DFT results

r2SCAN+rVV10 gives a surface Ga atom (bonded to 3 N, and to In of the adsorbate; 0.1 Å above the adsorbate-free surface's top heavy atom) beside reacted InMe3 (split into CH3In (on Ga and N), CH3 (on N) and CH3 (on Ga)) on clean GaN(10-10) surface (surface coverage 1.01 nm⁻²) (remark: other products may be lower) a shortest bond length Ga-N of 1.94 Å, a longest bond length Ga-N of 1.97 Å and a bond length Ga-In (to the adsorbate) of 2.62 Å.